compound	symmetry	system	functional	remark	result
initially bare GaAs(110), after adsorbing 13.3 O per nm²	-	1.35 nm² cell	r2SCAN+rVV10	a rebuilt layer, which a real surface needn't reach	pre-modification mean Bader charge of surface Ga that becomes bonded to 1 added O 0.73 e; final-state mean Bader charge of surface gallium bonded to 1 added O 1.09 e; mean interatomic distance, prior to modification, along the Ga–As back bonds that stay intact, for surface Ga binding 1 added O 2.460 Å; mean Ga–As back-bond length after modification, intact back bonds of surface Ga bonded to 1 added O 2.448 Å
CH$_3$C(CH$_2$)NCCHN* → CH$_3$C(CH)NCCHN* + H* on Co/Si-terminated CoSi$_2$(110)	-	-	optB88-vdW//rev-vdW-DF2	not checked against measurements	ΔE$_{rxn}$ (species adsorbed separately) -0.07 eV
4H-SiC	P63mc	interstitial C next to interstitial C, net spin 1 μB at charge +1 and 0 μB at charge 0	HSE06	such barriers missed their lab check, and real ones can be far lower	classical electron capture barrier at charge +1 from the configuration coordinate diagram 1.73 eV; Marcus barrier height for electron trapping at the defect with charge +1 1.95 eV; nonradiative hole capture barrier in the Marcus approximation, charge state 0 before capture 0.03 eV
amorphous In-Ga-Zn-O (In:Ga:Zn = 3:2:1)	-	In atom (bonded to 5 O; 3.18 Å from the defect) at an O vacancy with two H 2.1 and 4.1 Å away (charge +2; as one H on metal and a hydroxyl; the missing O was bonded to 1 In and 2 Ga; the metals nearest to the vacant site are Ga at 2.4 Å, In at 2.5 Å, Ga at 2.6 Å, In at 3.2 Å and In at 3.3 Å)	HSE06 on r2SCAN geometries	such values missed their lab check, which had only other elements; a learned potential made the glass	QCC C_Q for In-115 120 MHz
monolayer of In$_2$Se$_2$Te adopting the α-In$_2$Se$_3$ structure, layer sequence Te–In–Se–In–Se from top to bottom	-	polar form: 4-fold metal down, uniform switching, fixed cell, starting 4-fold down and 6-fold up, s = path length over all atoms	r2SCAN+rVV10	not checked against measurements; rough, as the gap is nearly or fully closed	ΔV at s = 2.72 Å (vacuum above minus vacuum below) 0.48 V; ΔV at s = 3.12 Å (vacuum above minus vacuum below) 0.86 V; ΔV at s = 3.52 Å (vacuum above minus vacuum below) 1.11 V; ΔV at s = 3.91 Å (vacuum above minus vacuum below) 1.30 V; ΔV at s = 4.29 Å (vacuum above minus vacuum below) 1.42 V; ΔV at s = 4.68 Å (vacuum above minus vacuum below) 1.49 V
gaseous SeO2F2	-	name: difluorodioxoselenium	binary-encounter-Bethe (BEB) theory on G0W0 levels//ωB97X-D3(BJ)	not checked against measurements	σ$_{ion}$ (total, electron impact, 200 eV) 7.06 Å²; σ$_{ion}$ (total, electron impact, 500 eV) 4.57 Å²; σ$_{ion}$ (total, electron impact, 1000 eV) 2.89 Å²
hydroxylated hexagonal La2O3(0001), with 10.0 OH per nm²	-	etch step *La + *OH + HF(g) → *La-F + H2O(g) (HF turning OH into H2O), supercell cross-section 1.20 nm²	r2SCAN+rVV10	the saddle covers only a later part of the step; the surface has many forms, and lower ones may exist; the surface is metastable, as it has a lower form	change in surface-normal dipole per cell at the TS vs. the pre-reaction surface (outward positive) -0.23 e Å
bare Al(111)	-	ordered monolayer of the carboxylic acid C3H6O2 (R-COOH → RCOO* + ½ H2, R = ethyl), 3.63 molecules per nm², 1 per cell	BEEF-vdW on rev-vdW-DF2 geometries	not checked against measurements; a thicker slab binds a little more weakly	reaction energy per molecule relative to the uncoated surface and gas-phase molecules (negative = favorable) -1.76 eV
the reaction SiH3CH3* → CH3* + SiH3* on Ni/Si-terminated NiSi(111) precovered with 2.6 Si per nm²	-	1.16 nm² cell	rev-vdW-DF2	this method missed its lab check on clean surfaces' barriers; the clean surface was searched harder than the layer; it binds differently on the clean surface	change in transition-state energy from the clean surface, with both energies relative to the gas 0.17 eV
oxidative addition [Rh(Me-amd)(CO)$_2$] + SiH$_2$Cl$_2$ → [RhH(Me-amd)(SiHCl$_2$)(CO)$_2$] in the gas phase	-	Me-amd: N,N'-dimethylacetamidinate	ωB97M-V//ωB97X-D3(BJ)	this method missed its lab check on transition metals' reaction enthalpies	H(products) − H(reactants) at 298 K -43.9 kJ mol⁻¹; Gibbs free energy of reaction at 100 °C and 1 bar 21.9 kJ mol⁻¹; Gibbs free energy of reaction at 200 °C and 1 bar 40.2 kJ mol⁻¹; Gibbs free energy of reaction at 300 °C and 1 bar 58.5 kJ mol⁻¹; Gibbs free energy of reaction at 400 °C and 1 bar 76.7 kJ mol⁻¹
the reaction Zn(C2H5)2(g) + 1/4 [CuCl]4(g) → Cu(s) + Zn(C2H5)Cl(g) + 1/2 C2H4(g) + 1/2 C2H6(g)	-	-	RPBE//rev-vdW-DF2	this method missed its lab check, putting depositions too far uphill	ΔE$_{rxn}$ (electronic) -0.93 eV; Gibbs free energy of reaction at 200 °C and 1 bar partial pressure of each gas -1.38 eV; Gibbs free energy of reaction at 300 °C and 1 bar partial pressure of each gas -1.47 eV; Gibbs free energy of reaction at 400 °C and 1 bar partial pressure of each gas -1.55 eV
monolayer SiSe in the SnS structure	-	optimized from a polar starting geometry	LDA	not checked against measurements; another form is lower than the polar one	VBM relative to the vacuum level above -4.017 eV; conduction band edge with respect to the vacuum level above the slab -3.690 eV
amorphous In-Ga-Zn-O (In:Ga:Zn = 2:1:2)	-	Zn atom (bonded to 4 O; 2.68 Å from the defect) at an O vacancy holding one H (charge +1; as H on metal; the missing O was bonded to 1 In, 1 Ga and 1 Zn; nearest metals Ga at 1.9 Å, Zn at 2.2 Å, Zn at 2.7 Å, In at 3.0 Å and Ga at 3.7 Å)	r2SCAN	such values missed their lab check; a learned potential made the glass	nuclear quadrupole coupling constant C_Q of ⁶⁷Zn 20.8 MHz; η (EFG) 0.67
complexation of aqueous TaO(OH)$_3$(H$_2$O)$_2$ by C$_6$H$_9$N$_3$O$_2$ to form TaO(C$_6$H$_8$N$_3$O$_2$)(OH)$_2$ plus 3 H$_2$O	-	ligand, in any protonation state: L-histidinate	PBE0-D3(BJ)/SMD//B3LYP-D4 with 12 explicit outer waters	not checked against measurements, and ωB97M-V/SMD's mean absolute error on binding constants is 2.5 log units	log_10 K (25 °C) 2.2
vapor-phase ligand metathesis of Ti(CH$_3$)I$_3$ with Al(CH$_3$)$_3$ giving Ti(CH$_3$)$_2$I$_2$ and Al(CH$_3$)$_2$I	-	-	transition-state theory with Eckart tunneling on PBE0-D3(BJ)//ωB97X-D3(BJ)	not checked against measurements; a lower saddle may exist; overstated, as the saddle lies below the reactants	log10 k at 100 °C (high-pressure limit, k in cm³ molecule⁻¹ s⁻¹) -14.0; log10 k at 200 °C (high-pressure limit, k in cm³ molecule⁻¹ s⁻¹) -14.2; log10 k at 300 °C (high-pressure limit, k in cm³ molecule⁻¹ s⁻¹) -14.3; log10 k at 400 °C (high-pressure limit, k in cm³ molecule⁻¹ s⁻¹) -14.4
aluminum antimonide	F-43m	Si substituting for Al at the Sb core of a 30° Shockley partial, Burgers vector 1/6⟨112⟩, line along ⟨110⟩, glide plane (111), core structure: glide set, with its core atoms paired along the line, one defect per 17.5 Å of line	r2SCAN	-	d$_{NN}$(Si), bulk, q = +1 2.63 Å; Löwdin charge of Si in the bulk, charge state +1 0.06 e